Calculated properties

formula & space group & system & method & remark & result & observed \\
\hline
Zr3MoAu2 & P4/mmm & - & HSE06 & - & calculated electronic band gap 0.0 eV & - \\
tetragonal Y4Hg3Zn & P4/mmm & P = 8 GPa & r²SCAN+SOC & - & density of electronic states g(E) within roughly 0.2 eV on either side of the Fermi level 0.745 states/eV per atom & - \\
tetragonal Sr2MgZn & P4/mmm & applied [100]–[001] shear of +2.25% & HSE06 & - & density of electronic states g(E) within roughly 0.2 eV on either side of the Fermi level 0.683 states/eV per atom; Fermi velocity averaged over the Fermi surface 4.284 10⁵ m/s; strain energy 1.160 meV/atom; τ 0.490 GPa & - \\
LiCuAl2O4 & R-3m & 2 + 2 superlattice & HSE06 & - & calculated density 3.981 g/cc; average nearest-neighbor distance 1.833 Å; unit cell dimension a 2.859 Å; c lattice constant 66.63 Å; average distance from Cu to its 2 nearest neighbors 1.866 Å; average distance from Li to its 2 nearest neighbors 1.747 Å & - \\
rhombohedral NiWF6 & R-3 & - & GGA-PBEsol & without LO-TO splitting & highest-frequency Γ mode without LO–TO splitting 571 cm⁻¹ & - \\
MgIn2ZrN4 & I-42m & - & r²SCAN+D3(BJ)-ATM & - & mean atomic volume 15 Å^3/atom & - \\
Cd2Zn3O5 & R-3m & - & vdW-DF2 & - & calculated electronic band gap 0.3 eV & Cd0.4Zn0.6O (alloy, wurtzite, P63mc): optical gap 2.95 eV (direct, electrodeposited polycrystalline film, optical transmission) \\
orthorhombic YPt2Au3 & Imm2 & - & MACE-MPA-0 (machine-learned potential) & - & mean atomic volume 19 Å^3/atom & - \\
tetragonal Ti3Te2 & I4/mmm & - & r²SCAN+D3(BJ) & - & density of electronic states g(E) within roughly 0.2 eV on either side of the Fermi level 0.735 states/eV per atom & - \\
orthorhombic Sn2CN4 & Aea2 & - & r²SCAN & - & enthalpy of formation 0.3 eV/atom & - \\
tetragonal Ru3Ni2Al5 & P4/mmm & - & GGA-PBEsol & - & enthalpy of formation -0.7 eV/atom & - \\
LiGaSeS & I212121 & - & GGA-PBEsol & - & K_0 42 GPa & - \\
Sc3Pb & P63/mmc & - & MVS & - & density of electronic states g(E) within roughly 0.2 eV on either side of the Fermi level 1.556 states/eV per atom & - \\
monoclinic BaOCl & C2/m & - & HSE06+D3 & - & calculated lowest direct band-gap energy E_dir 4.582 eV & - \\
hexagonal Hf4AuSiC2 & P-6m2 & - & HSE06 & - & mean atomic volume 16 Å^3/atom & - \\
Ba2Lu2O5 & P4/mmm & - & r²SCAN+SOC & - & mean atomic volume 17 Å^3/atom & - \\
hexagonal Au3Ag2In & P-6m2 & - & WC & - & mean atomic volume 18 Å^3/atom & - \\
Mo2TiSi3 & Amm2 & +0.75% uniaxial strain along [010] & r²SCAN & without LO-TO splitting & highest-frequency Γ mode without LO–TO splitting 399 cm⁻¹ & - \\
orthorhombic Fe9Sn2Si & Immm & - & HSE12s & doubtful: it relaxed to a cell whose proportions differ from the given one's by over 8% & density of electronic states g(E) within roughly 0.4 eV on either side of the Fermi level 0.339 states/eV per atom; spin polarisation in the vicinity of the Fermi level -43.92 %; largest local spin magnetic moment μ_spin 3.253 μ_B & - \\
monoclinic BaGeAs2O8 & C2/m & biaxially strained by -2% in the (001) plane & PET-MAD-S 1.6 (machine-learned potential) & - & mean atomic volume 14 Å^3/atom & - \\
AgLi2LaP2 & P-3m1 & +1.5% uniaxial strain along [0001] & LDA & doubtful: the gap is so narrow that the bands may be crossed or inverted & calculated electronic band gap 0.1 eV & - \\
tetragonal ScLa2Ga3 & P4/mmm & - & WC & - & density of electronic states g(E) within roughly 0.2 eV on either side of the Fermi level 0.611 states/eV per atom & - \\
orthorhombic BeHgZnS3 & Imm2 & biaxially strained by +0.75% in the (100) plane & HSE06 & - & calculated electronic band gap 2.3 eV & - \\
monoclinic Ba2MgAgAu4Zn4 & C2/m & - & PET-OMat-S (machine-learned potential) & - & softest optical mode frequency at q = 0 (negative if unstable) 37.97 cm⁻¹ & - \\